Ti2Ta2Cr2C3 in C2/m / DFT (r2SCAN) / mean distance from the Cr site to its 3 nearest neighbours: 2.017 Å